formula & space group & case & theory & remark & result \\
\hline
ZrTe$_{5}$ (zirconium pentatelluride) & Cmcm, orthorhombic & -1% biaxial strain in the (001) plane & r2SCAN+D3(BJ) & - & energy relative to the unstrained cell 1.321 meV/atom; mean in-plane stress, positive in tension -0.618 GPa \\
SrRuO3 & Pnma & +2.25% shear strain between [100] and [010] & PET-OMat-S (machine-learned potential) & - & energy relative to the unstrained cell 1.302 meV/atom; shear stress 1.524 GPa \\
O8SSeTe2 & Cm, no. 8 & under uniaxial strain of -0.8% in the [100] direction & MACE-MPA-0 (machine-learned potential) & - & energy relative to the unstrained cell 0.234 meV/atom; uniaxial stress, positive in tension -0.568 GPa \\
Ga$_{2}$InTeSe$_{2}$ & P3m1, trigonal & +1% biaxial strain in the (0001) plane & PET-OMAD-S+D3(BJ) (machine-learned potential) & - & energy relative to the unstrained cell 1.496 meV/atom; mean in-plane stress, positive in tension 0.896 GPa \\
ScCuSeTe & R3m, rhombohedral & -4.5% uniaxial strain along [11-20] & r2SCAN & - & energy relative to the unstrained cell 8.504 meV/atom; uniaxial stress, positive in tension -2.146 GPa \\
P2-sodium cobalt oxide & P6$_{3}$/mmc, hexagonal & +1.5% shear strain between [1-100] and [0001] & r2SCAN & - & energy relative to the unstrained cell 0.458 meV/atom; shear stress 1.041 GPa \\
TaSrNO$_{2}$ & Ima2, orthorhombic & -3% biaxial strain in the (001) plane & SevenNet-l3i5 (machine-learned potential) & - & energy relative to the unstrained cell 28.90 meV/atom; mean in-plane stress, positive in tension -11.24 GPa \\
Ni$_{15}$CoFe$_{4}$ & P4/mmm, tetragonal & -2% uniaxial strain along [110] & MEAM (force field) & - & energy relative to the unstrained cell 3.810 meV/atom; uniaxial stress, positive in tension -5.645 GPa \\
Pb3Cd2S5 & I4/mmm & -1.5% biaxial strain in the (100) plane & PET-OMat-S (machine-learned potential) & - & energy relative to the unstrained cell 3.558 meV/atom; mean in-plane stress, positive in tension -1.543 GPa \\
ordered In$_{0.8}$Ga$_{0.2}$Sb$_{0.4}$As$_{0.6}$ & Cm, monoclinic & -1% biaxial strain in the (100) plane & GAM & - & energy relative to the unstrained cell 1.831 meV/atom; mean in-plane stress, positive in tension -0.851 GPa \\
MgZrCo2 & Fm-3m & +3% biaxial strain in the (110) plane & r2SCAN & doubtful & energy relative to the unstrained cell 20.36 meV/atom \\
Ni$_{2}$AuCuCo & P4mm, tetragonal & +1.6% biaxial strain in the (001) plane & EAM (force field) & - & energy relative to the unstrained cell 1.535 meV/atom; mean in-plane stress, positive in tension 1.125 GPa \\
Ni$_{4}$PdTi & F-43m, cubic & +1.2% uniaxial strain along [001] & EAM (force field) & - & energy relative to the unstrained cell 0.822 meV/atom; uniaxial stress, positive in tension 1.720 GPa \\
CoRhSr$_{2}$Si$_{2}$ & P-4m2, tetragonal & +3.6% biaxial strain in the (001) plane, other dimensions held & PBEsol & doubtful & energy relative to the unstrained cell 28.43 meV/atom \\
scheelite zirconium germanate & - & -1.5% biaxial strain in the (001) plane, other dimensions held & rigid-ion Morse (force field) & - & energy relative to the unstrained cell 10.63 meV/atom; mean in-plane stress, positive in tension -11.19 GPa \\
In$_{2}$Au$_{3}$PdCa$_{2}$ & P3m1, trigonal & +2% biaxial strain in the (0001) plane, other dimensions held & r2SCAN & doubtful & energy relative to the unstrained cell 10.08 meV/atom \\
CaSc$_{2}$O$_{4}$ (calcium scandate) & Pnma, orthorhombic & +1.8% shear strain between [100] and [010] & r2SCAN & - & energy relative to the unstrained cell 0.935 meV/atom; shear stress 1.402 GPa \\
In$_{3}$Co$_{4}$Mn & R-3m, rhombohedral & +1.5% biaxial strain in the (0001) plane, other dimensions held & PET-OMat-S (machine-learned potential) & - & energy relative to the unstrained cell 6.169 meV/atom; mean in-plane stress, positive in tension 4.409 GPa \\
Sc3InN4 & C2/c & +3% biaxial strain in the (001) plane & MACE-MPA-0 (machine-learned potential) & - & energy relative to the unstrained cell 25.65 meV/atom; mean in-plane stress, positive in tension 11.13 GPa \\
Ga$_{4}$Ca$_{2}$Na & Immm, orthorhombic & -0.75% biaxial strain in the (100) plane & r2SCAN & doubtful & energy relative to the unstrained cell 0.833 meV/atom \\
rock-salt indium(III) phosphide & Fm-3m, cubic & +2.4% uniaxial strain along [110], other dimensions held & PET-OMAD-S (machine-learned potential) & - & energy relative to the unstrained cell 4.528 meV/atom; uniaxial stress, positive in tension 2.910 GPa \\
HfSn$_{3}$SSe$_{7}$ & Cm, monoclinic & -0.5% uniaxial strain along [010] & rVV10 & - & energy relative to the unstrained cell 0.189 meV/atom; uniaxial stress, positive in tension -0.459 GPa \\
AlAgGeS$_{4}$ & I-4, tetragonal & -1% uniaxial strain along [001] & PET-OMAD-S+D3(BJ) (machine-learned potential) & - & energy relative to the unstrained cell 0.176 meV/atom; uniaxial stress, positive in tension -0.275 GPa \\
NbAlLu$_{2}$O$_{7}$ & Cm, monoclinic & +0.8% biaxial strain in the (001) plane & MACE-MPA-0 (machine-learned potential) & - & energy relative to the unstrained cell 1.152 meV/atom; mean in-plane stress, positive in tension 1.588 GPa \\
Na$_{2}$IrF$_{6}$ (sodium hexafluoroiridate(IV)) & P-31m, trigonal & +0.5% biaxial strain in the (0001) plane & MACE-MPA-0 (machine-learned potential) & - & energy relative to the unstrained cell 0.142 meV/atom; mean in-plane stress, positive in tension 0.315 GPa \\
CuAg$_{6}$ & C2/m, monoclinic & +1.8% shear strain between [100] and [010] & r2SCAN & - & energy relative to the unstrained cell 0.772 meV/atom; shear stress 0.853 GPa \\
Sr2AgAuBi2 & P-4m2 & +2% uniaxial strain along [100] & PET-OMat-S (machine-learned potential) & - & energy relative to the unstrained cell 1.864 meV/atom; uniaxial stress, positive in tension 0.917 GPa \\
Au$_{2}$Ag$_{5}$ & C2/m, monoclinic & +1% biaxial strain in the (100) plane & PET-OMAD-S (machine-learned potential) & - & energy relative to the unstrained cell 1.498 meV/atom; mean in-plane stress, positive in tension 1.428 GPa \\
B3 zinc(II) oxide & - & +3.38% shear strain between [110] and [001] & PBEsol+D3 & - & energy relative to the unstrained cell 2.101 meV/atom; shear stress 1.923 GPa \\
antiperovskite SnSr$_{3}$O & Pm-3m, cubic & +4.5% shear strain between [110] and [001] & MACE-MPA-0+D3(BJ) (machine-learned potential) & - & energy relative to the unstrained cell 7.413 meV/atom; shear stress 1.990 GPa \\
φ-In$_{2}$Ag & I4/mcm, tetragonal & -1.5% uniaxial strain along [001] & PET-MAD-S 1.6 (machine-learned potential) & - & energy relative to the unstrained cell 0.922 meV/atom; uniaxial stress, positive in tension -0.902 GPa \\
Pb$_{3}$HgSe$_{2}$Te$_{2}$ & Cmmm, orthorhombic & +2.4% biaxial strain in the (010) plane & TPSS & doubtful & energy relative to the unstrained cell 12.69 meV/atom \\